In-Ga-Zn oxide (amorphous, 1:1:2 metal atomic ratio), O atom (bonded to 1 Ga and 2 Zn; 3.71 Å from the defect) at interstitial H (charge +1; as a hydroxyl; nearest metals Ga at 2.4 Å, Zn at 2.5 Å, Zn at 2.6 Å, Zn at 2.8 Å and Ga at 2.9 Å) | r²SCAN (remark: not checked against measurements; a learned potential made the glass; without the cell's charged background, about 0.2 eV higher per unit of positive charge; with the core hole its sign may differ) | initial-state contribution to the O 1s binding energy shift from the average over O atoms in the defect-free film: 0.32 eV | initial-state chemical shift of the O 1s XPS binding energy from the same atom's defect-free value: 0.27 eV
non-polar orthorhombic (Pbcn) HfO2 with Al on 6.25% of the cation sites, compensating vacancies on 1.56% of the O sites and uncompensated vacancies on 1.56% of the O sites, stress-free, one quasi-random Hf30Al2O62 cell | HSE06 on r2SCAN+rVV10 geometries (remark: not checked against measurements) | computed electronic band gap (counting any defect levels): 2.53 eV